Simulation summary

With HSE06 hybrid DFT, we obtain for the manganese interstitial in Si-I (charge 0, spin 3/2, about C3v symmetry, nucleus: Si with 4 Si at 2.35 to 2.36 Å, 4.5 Å from the atom with the most spin, mean of 6 alike) a net spin within the atom's Voronoi cell of -0.005 electrons and a site-projected net spin of s character (PAW sphere) of -0.002 electrons.
With HSE06 hybrid DFT, we obtain for an Al atom (bonded to 4 O at 1.75 to 1.84 Å; 1.1 Å into the amorphous Al2O3 from the interface) in a stack of Al2O3 on indium-terminated (001) InP (remark: one small model of the interface) a ground-state IAO charge of Al of 1.32 e.